Calculated properties

TiMo₂ [Fd3̄m], manganese on the molybdenum site, substituted fraction x = 1/16 | r²SCAN | density of states within about 0.4 eV of the Fermi level: 0.643 states/eV per atom
(101̄0)-oriented YbAuIn surface [P6̄2m], 6.7 Å slab | GGA-PBEsol | surface energy: 1.12 J/m2
TaPd5Zn4 [P4/mmm], (110) surface, 6.0 Å film | HSE | theoretical band gap: 0.00 eV
K₃BiAs₆Se₁₂ [P3̄] | DD-PBE0 | theoretical widest gap near the Fermi level: 2.276 eV | theoretical gap between filled and empty levels: 2.276 eV